Computed values

[DFT (r2SCAN)] HfTi₃VN₅ (Cm, #8), +2% biaxial (100) strain at constant perpendicular cell length: near-Fermi-level density of states (DOS, window half-width ≈ 0.2 eV) = 0.369 states/eV per atom, strain energy = 15.03 meV per atom, ⟨σ_∥⟩ (tension positive) = 12.19 GPa
[DFT (PBE)] FePtPd₃Ni₃ (P4̄m2, #115), shear strain of +1.5% between the [001] and [100] directions: near-Fermi-level density of states (DOS, window half-width ≈ 0.2 eV) = 1.256 states/eV per atom, spin polarisation near the Fermi level = -68.10 %, largest atomic spin magnetic moment = 3.149 μB, strain energy = 0.806 meV per atom, shear stress τ = 1.286 GPa
[DFT (PBEsol)] Mn6RuPdN2 (P4/mmm) (remark: doubtful): near-Fermi-level density of states (DOS, window half-width ≈ 0.2 eV) = 0.759 states/eV per atom, spin polarisation near the Fermi level = 13.99 %, largest atomic spin magnetic moment = 2.877 μB
[DFT (LDA)] Sr₂NbPbO₆ (P4/mmm, #123): near-Fermi-level density of states (DOS, window half-width ≈ 0.2 eV) = 0.084 states/eV per atom